Computed values

Ge2IrPt (Pmn2_1), (100) surface, 3.7 Å film by PBEsol+SOC -> DOS near EF (about ±0.2 eV) 0.684 states/eV per atom
orthorhombic PtSi (Pnma), (100) surface, 8.4 Å film by optB88-vdW -> DOS near EF (about ±0.2 eV) 0.329 states/eV per atom
C2Si3Sn (P3m1), (11-20) surface, 5.3 Å film by rev-vdW-DF2 -> DOS near EF (about ±0.2 eV) 0.394 states/eV per atom
platinum dialuminide (I4/mcm), (100) surface, 12.2 Å film by PBEsol -> DOS near EF (about ±0.2 eV) 0.418 states/eV per atom
barium monosilicide (Cmcm), (001) surface, 10.2 Å film by PBEsol -> DOS near EF (about ±0.2 eV) 0.764 states/eV per atom
GeSiSn2 (Cm), (010) surface, 11.0 Å film by revPBE (remark: doubtful) -> DOS near EF (about ±0.2 eV) 0.385 states/eV per atom
Ir3Nb (Pm-3m), (111) surface, 9.1 Å film by PW91 -> DOS near EF (about ±0.2 eV) 0.815 states/eV per atom
L12 Ni3Pd by PBE -> DOS near EF (about ±0.2 eV) 1.686 states/eV per atom, Fermi-surface average of vF 2.522 10⁵ m/s, spin polarisation near the Fermi level -79.00 %, largest local spin magnetic moment μ_spin 0.725 μB
InLi2Pd (F-43m), (110) surface, 6.7 Å film by PBEsol -> DOS near EF (about ±0.2 eV) 0.514 states/eV per atom
Re2TaTi (Fm-3m), (110) surface, 4.5 Å film by LDA -> DOS near EF (about ±0.2 eV) 1.196 states/eV per atom
TiMo2Si6 (C222) by LDA -> DOS near EF (about ±0.2 eV) 0.374 states/eV per atom
Heusler TiRu2Al (Fm-3m), (110) surface, 4.3 Å film by LDA -> DOS near EF (about ±0.2 eV) 1.141 states/eV per atom
CaCo4Si4Zr (C2/m) by PBE -> DOS near EF (about ±0.2 eV) 0.531 states/eV per atom
MnP-type platinum monogermanide, (001) surface, 15.2 Å film by optB86b-vdW -> DOS near EF (about ±0.2 eV) 0.360 states/eV per atom
Ti (Fm-3m), (110) surface, 22.9 Å film by LDA -> DOS near EF (about ±0.2 eV) 1.649 states/eV per atom
Co3Pd (Imm2), (100) surface, 6.4 Å film by PBE -> DOS near EF (about ±0.2 eV) 1.203 states/eV per atom, spin polarisation near the Fermi level -73.36 %, largest local spin magnetic moment μ_spin 2.041 μB
LaSbTe (P4/nmm) by optB88-vdW (remark: doubtful) -> DOS near EF (about ±0.2 eV) 0.212 states/eV per atom
Al4Ir2NiRu (R-3m), (10-10) surface, 6.0 Å film by PBE -> DOS near EF (about ±0.2 eV) 0.464 states/eV per atom
B20 nickel monosilicide (P2_13), (001) surface, 8.9 Å film by r²SCAN -> DOS near EF (about ±0.2 eV) 0.284 states/eV per atom
NiAgIn3 (P3m1) by PBE -> DOS near EF (about ±0.2 eV) 0.285 states/eV per atom, G_VRH 26.75 GPa, VRH Young's modulus 70.70 GPa, C11 91.93 GPa, C12 55.87 GPa, C13 40.09 GPa
fluorite-type CoSi2 (Fm-3m) by PBE -> DOS near EF (about ±0.2 eV) 0.350 states/eV per atom, Fermi-surface average of vF 7.392 10⁵ m/s
Cu2Zn (C2/m), (100) surface, 3.9 Å film by LDA -> DOS near EF (about ±0.2 eV) 0.326 states/eV per atom
Al2Cu, slab cut parallel to the (110) plane, about 12 Å thick, with Sn for the outermost Al by revPBE -> DOS near EF (about ±0.2 eV) 0.317 states/eV per atom
YPdGe (F-43m), (110) surface, 6.8 Å film by PBEsol -> DOS near EF (about ±0.2 eV) 0.699 states/eV per atom
Cu2SeTe (Pmm2) by PBE+D3(BJ) -> DOS near EF (about ±0.2 eV) 0.446 states/eV per atom, Fermi-surface average of vF 5.251 10⁵ m/s
BiKMg, slab cut parallel to the (100) plane, about 7 Å thick (on the ordered crystal's own axes), with Hg for the outermost K by PBEsol -> DOS near EF (about ±0.2 eV) 0.680 states/eV per atom
HfN (P63/mmc), (10-10) surface, 8.2 Å film by LDA -> DOS near EF (about ±0.2 eV) 0.357 states/eV per atom
AuCuSn2 (P-6m2), (11-20) surface, 4.3 Å film by PBE (remark: doubtful) -> DOS near EF (about ±0.2 eV) 0.385 states/eV per atom
HfN2Zr (P4/mmm), (110) surface, 9.1 Å film by WC -> DOS near EF (about ±0.2 eV) 0.396 states/eV per atom
CSi3 (P3m1), (11-20) surface, 5.1 Å film by LDA -> DOS near EF (about ±0.2 eV) 0.508 states/eV per atom
Ge2LaPd2 (I4/mmm), (100) surface, 6.5 Å film by r²SCAN -> DOS near EF (about ±0.2 eV) 0.824 states/eV per atom
NbSi6Ta2 (C222), (001) surface, 13.2 Å film by rev-vdW-DF2 -> DOS near EF (about ±0.2 eV) 0.676 states/eV per atom